Task: estimate the r²SCAN result for orthorhombic Sc₂CoCuGa₄ (#38).
Answer: dNN(Co–Ga) 2.43 Å, dNN(Cu–Ga) 2.47 Å, dNN(Sc–Co) 2.68 Å and dNN(Sc–Cu) 2.73 Å

Task: estimate the r²SCAN result for orthorhombic SmNiGe (#62).
Answer: dNN(Ni–Ge) 2.47 Å and dNN(Sm–Ni) 2.93 Å

Task: estimate the r²SCAN result for tetragonal YIrGa₆ (#123).
Answer: nearest-neighbour Ga–Ga distance 2.39 Å, dNN(Ir–Ga) 2.53 Å and dNN(Y–Ga) 3.19 Å

Q: What does r²SCAN give for hexagonal Zn₁₅In (#187)?
A: The nearest-neighbour Zn–Zn distance is 2.59 Å and the dNN(Zn–In) is 2.61 Å.